1. MgYPd5AsP (P4mm): DFT-PBEsol bulk modulus 143 GPa
2. monoclinic Mo8Ta3 (C2/m): DFT-PBEsol bulk modulus 263 GPa
3. monoclinic Cu2TeSe3 (Cc): DFT-PBEsol bulk modulus 43 GPa
4. trigonal ZnHg2MgS4 (P3m1): DFT-PBEsol bulk modulus 62 GPa
5. Ru6Pt (P-3m1): DFT-HSE06 bulk modulus 347 GPa
6. Pb3Sn2Se2Te3 (C2/m): PET-OMAD-S (machine-learned potential) bulk modulus 44 GPa
7. orthorhombic MoW2Ta3 (Cmmm): DFT-PBEsol bulk modulus 258 GPa
8. tetragonal AuPO4 (I-4): DFT-PBEsol bulk modulus 61 GPa